formula	system	method	remark	ΔE_mix vs. isostructural 2D BN and 2D AlN [meV atom⁻¹]
AlBN2	atomically thin sheet	DFT (PBEsol)	doubtful: the cell and its end members may not have kept one structure	289.9
Al3BN4	atomically thin sheet	DFT (PBE)	doubtful: the cell and its end members may not have kept one structure	193.8